DFT results

Q: What does rev-vdW-DF2 give for splitting of chemisorbed SiBr2I2 into adsorbed SiBr2I and an iodine adatom on Si-terminated C54-type TiSi2(111) (remark: not checked against measurements)?
A: The Δ_rE for separately adsorbed species is -1.24 eV.

Task: estimate the rev-vdW-DF2 result for the reaction Co(NO)* → Co* + NO* on Si-terminated CoSi2(111) precovered with 2.7 Co per nm² (surface cell area 1.12 nm²) (remark: this method puts whole depositions too far uphill; the program warned about an electronic state).
Answer: Δ_rE for separately adsorbed species -0.09 eV

Task: estimate the optB88-vdW//r2SCAN+rVV10 result for the reaction [C2H6N]* + AlMe2(OiPr) → Me* + [C2H6N]AlMe(OiPr) (AlMe2(OiPr) = isopropoxodimethylaluminium) at a full inhibitor layer of bis(dimethylamino)dimethylsilane (bound by SiMe2(NMe2)2 → SiC4H12N* + C2H6N*; 1.3 per nm²) on clean W(110) surface (1.48 nm² supercell) (remark: not checked against measurements; the separated products may be too high).
Answer: E(separated products) − E(separated reactants) 0.91 eV

Task: estimate the optB88-vdW//rev-vdW-DF2 result for C–H bond cleavage in adsorbed cyclopentadiene to give adsorbed Cp and H on Hf/N-terminated HfN(100) (remark: not checked against measurements; the program warned about an electronic state).
Answer: Δ_rE for separately adsorbed species -0.63 eV